Computed values

formula, case, theory, remark, result
bare TiN(100), "S atom (bonded to H and C, and to Ti of the surface) of intact adsorbed MeSH, coverage 0.86 per nm²", RPBE ΔSCF on r2SCAN+rVV10 geometries, not checked against measurements, "core-level S 2p3/2 binding-energy shift (relative to S bonded to H and C in gaseous MeSH, after adding the adsorbate-free surface's work function) -2.54 eV"
clean (001)-oriented C54 TiSi2 surface, "S atom (bonded to 2 H, and to Ti of the surface) of intact adsorbed H2S, coverage 0.64 per nm²", PBEsol ΔSCF on r2SCAN+rVV10 geometries, "not checked against measurements; the thin slab distorts; the surface is metastable, as it has a lower form; at best metastable, as a reacted form is lower", "core-level S 2p3/2 binding-energy shift (relative to S bonded to 2 H in gaseous H2S, after adding the adsorbate-free surface's work function) -2.13 eV"
clean CoSi2(111) with the surface stacking sequence Si/Co/Si, "S atom (bonded to 2 H, and to Co of the surface) of intact adsorbed H2S, coverage 0.91 per nm²", PBEsol ΔSCF on r2SCAN+rVV10 geometries, "not checked against measurements; at best metastable, as a reacted form is lower", "core-level S 2p3/2 binding-energy shift (relative to S bonded to 2 H in gaseous H2S, after adding the adsorbate-free surface's work function) -1.15 eV"
"O-precovered Ru(0001) (0.25 ML, hcp sites, 2×2)", "S atom (bonded to H and C, and to Ru of the surface; donating an H bond to O) of intact adsorbed PhSH, coverage 0.99 per nm²", RPBE ΔSCF on r2SCAN+rVV10 geometries, "not checked against measurements; at best metastable, as a reacted form is lower", "core-level S 2p3/2 binding-energy shift (relative to S bonded to H and C in gaseous PhSH, after adding the adsorbate-free surface's work function) -0.78 eV"
amorphous SiO2 surface at a coverage of 4.1 Si-CH3 groups per nm², "S atom (in a molecule with no bond to the surface; bonded to 3 O and C) of intact adsorbed MeSO3H, coverage 0.69 per nm²", r2SCAN ΔSCF on r2SCAN+rVV10 geometries, "not checked against measurements; one small patch, and a learned potential made the glass", core-level S 2p3/2 binding-energy shift (relative to S bonded to 3 O and C in gaseous MeSO3H) -1.61 eV; initial-state part of the S 2p3/2 shift (relative to S bonded to 3 O and C in gaseous MeSO3H) -0.63 eV; final-state (screening) part of the S 2p3/2 shift (relative to S bonded to 3 O and C in gaseous MeSO3H) -0.98 eV
a-Al2O3 with F coverage of 7.2 nm⁻², "S atom (bonded to H and C, and to Al of the surface) of intact adsorbed EtSH, coverage 0.90 per nm²", HSE06 ΔSCF on r2SCAN+rVV10 geometries, "not checked against measurements; one small patch, and a learned potential made the glass; the surface is metastable, as it has a lower form; a bond of the surface opens", core-level S 2p3/2 binding-energy shift (relative to S bonded to H and C in gaseous EtSH) 1.39 eV
bare Rh(111) surface, "S atom (bonded to C, and to Rh of the surface) of intact adsorbed COS, coverage 1.01 per nm²", PBEsol ΔSCF on r2SCAN+rVV10 geometries, "not checked against measurements; at best metastable, as a reacted form is lower", "core-level S 2p3/2 binding-energy shift (relative to S bonded to C in gaseous COS, after adding the adsorbate-free surface's work function) -1.99 eV"
bare (010)-oriented β-Ga2O3 surface, "S atom (in C2H5S; bonded to C, and to 2 Ga of the surface) of reacted EtSH (split into C2H5S (on Ga) and H (on O)), coverage 0.73 per nm²", PBEsol ΔSCF on r2SCAN+rVV10 geometries, "not checked against measurements; the surface is metastable, as it has a lower form; other products may be lower", core-level S 2p3/2 binding-energy shift (relative to S bonded to H and C in gaseous EtSH) -0.51 eV
hydroxylated hexagonal La2O3(0001) with a surface OH concentration of 10.0 × 10¹⁴ cm⁻², "S atom (in CH3O3S; bonded to 3 O and C) of the adsorbed product of the step OH* + MeSO3H → O3SMe* + H2O, coverage 0.83 per nm²", PBEsol ΔSCF on r2SCAN+rVV10 geometries, "not checked against measurements; one of several forms of this termination; the surface is metastable, as it has a lower form; the product may have lower forms; a little less sure, as it converged slowly", core-level S 2p3/2 binding-energy shift (relative to S bonded to 3 O and C in gaseous MeSO3H) -2.37 eV
bare Cu(111) surface, "S atom (bonded to H, and to 3 Cu of the surface) of intact adsorbed SH, coverage 1.14 per nm²", RPBE ΔSCF on r2SCAN+rVV10 geometries, not checked against measurements, "core-level S 2p3/2 binding-energy shift (relative to S bonded to 2 H in gaseous H2S, after adding the adsorbate-free surface's work function) -3.56 eV"
clean RuAl(110), "S atom (bonded to 2 O, and to 2 Ru of the surface) of intact adsorbed SO2, coverage 1.00 per nm²", PBEsol ΔSCF on r2SCAN+rVV10 geometries, not checked against measurements, "core-level S 2p3/2 binding-energy shift (relative to S bonded to 2 O in gaseous SO2, after adding the adsorbate-free surface's work function) -4.83 eV"
bare W(110) surface, "S atom (bonded to H and C, and to 2 W of the surface) of intact adsorbed MeSH, coverage 0.88 per nm²", r2SCAN ΔSCF on r2SCAN+rVV10 geometries, "not checked against measurements; at best metastable, as a reacted form is lower", "core-level S 2p3/2 binding-energy shift (relative to S bonded to H and C in gaseous MeSH, after adding the adsorbate-free surface's work function) -0.32 eV; initial-state part of the S 2p3/2 shift (relative to S bonded to H and C in gaseous MeSH, after adding the adsorbate-free surface's work function) 3.19 eV; final-state (screening) part of the S 2p3/2 shift (relative to S bonded to H and C in gaseous MeSH, after adding the adsorbate-free surface's work function) -3.51 eV"
bare amorphous InGaZnO4, "S atom (in C2H5S; bonded to C, and to 2 Zn of the surface) of reacted EtSH (split into C2H5S (on Zn) and H (on O)), coverage 0.86 per nm²", PBEsol ΔSCF on r2SCAN+rVV10 geometries, "not checked against measurements; one small patch, and a learned potential made the glass; other products may be lower", core-level S 2p3/2 binding-energy shift (relative to S bonded to H and C in gaseous EtSH) -0.98 eV
bare m-ZrO2(-111) surface, "S atom (in SH; bonded to H, and to Zr of the surface) of reacted H2S (split into SH (on Zr) and H (on O)), coverage 0.75 per nm²", HSE06 ΔSCF on r2SCAN+rVV10 geometries, not checked against measurements; other products may be lower, core-level S 2p3/2 binding-energy shift (relative to S bonded to 2 H in gaseous H2S) -3.57 eV
bare Si(100) in the p(2×2) buckled-dimer reconstruction, "S atom (in SH; bonded to H, and to Si of the surface) of reacted H2S (split into SH (on Si) and H (on Si)), coverage 0.85 per nm²", r2SCAN ΔSCF on r2SCAN+rVV10 geometries, not checked against measurements; other products may be lower, core-level S 2p3/2 binding-energy shift (relative to S bonded to 2 H in gaseous H2S) -3.04 eV; initial-state part of the S 2p3/2 shift (relative to S bonded to 2 H in gaseous H2S) -0.01 eV; final-state (screening) part of the S 2p3/2 shift (relative to S bonded to 2 H in gaseous H2S) -3.03 eV
"hydroxylated monoclinic HfO2(-111), with 2.3 terminal OH and 2.3 bridging OH per nm²", "S atom (in CH3O3S; bonded to 3 O and C) of reacted MeSO3H (split into CH3O3S (on Hf) and H (on O)), coverage 0.76 per nm²", r2SCAN ΔSCF on r2SCAN+rVV10 geometries, not checked against measurements; other products may be lower, core-level S 2p3/2 binding-energy shift (relative to S bonded to 3 O and C in gaseous MeSO3H) -1.47 eV; initial-state part of the S 2p3/2 shift (relative to S bonded to 3 O and C in gaseous MeSO3H) -0.01 eV; final-state (screening) part of the S 2p3/2 shift (relative to S bonded to 3 O and C in gaseous MeSO3H) -1.46 eV
"O-covered Ir(111) (0.25 ML, fcc sites, 2×2)", "S atom (bonded to 2 H, and to Ir of the surface) of intact adsorbed H2S, coverage 0.98 per nm²", PBEsol ΔSCF on r2SCAN+rVV10 geometries, not checked against measurements, "core-level S 2p3/2 binding-energy shift (relative to S bonded to 2 H in gaseous H2S, after adding the adsorbate-free surface's work function) -0.69 eV"
β-Si3N4(0001) surface with 6.0 NH2 and 6.0 NH groups per nm², "S atom (in CH3O3S, which has no bond to the surface; bonded to 3 O and C; accepting an H bond from N) of reacted MeSO3H (split into CH3O3S (with no bond to the surface) and H (on N)), coverage 0.67 per nm²", PBEsol ΔSCF on r2SCAN+rVV10 geometries, not checked against measurements; other products may be lower, core-level S 2p3/2 binding-energy shift (relative to S bonded to 3 O and C in gaseous MeSO3H) -3.09 eV
bare Mo(110) surface, "S atom (bonded to H and C, and to 2 Mo of the surface) of intact adsorbed BuSH, coverage 0.89 per nm²", r2SCAN ΔSCF on r2SCAN+rVV10 geometries, "not checked against measurements; at best metastable, as a reacted form is lower", "core-level S 2p3/2 binding-energy shift (relative to S bonded to H and C in gaseous BuSH, after adding the adsorbate-free surface's work function) -0.41 eV; initial-state part of the S 2p3/2 shift (relative to S bonded to H and C in gaseous BuSH, after adding the adsorbate-free surface's work function) 2.82 eV; final-state (screening) part of the S 2p3/2 shift (relative to S bonded to H and C in gaseous BuSH, after adding the adsorbate-free surface's work function) -3.23 eV"